Formula & Symmetry & Functional & Interband ε2 (3 eV) & Interband ε2 (5 eV) \\
\hline
Fe2Pt3Cu2 & Cmmm, #65 & r²SCAN & 16 & 5.5 \\